Q: What does DFT-r2SCAN give for the (107) surface of Sc2Mg4Co [I4/mmm]?
A: The electron work function is 3.73 eV.

Q: What does DFT-r2SCAN give for the (10-1) surface of NaSr2Pd [C2/m]?
A: The electron work function is 2.44 eV.

Q: What does DFT-r2SCAN give for the (101) surface of MgTa3Os4 [I4/mmm]?
A: The electron work function is 4.37 eV.

Task: estimate the r2SCAN+rVV10 result for the (114) facet of cobalt gallium germanide (Co3Ga2Ge2) [Immm].
Answer: electron work function 4.77 eV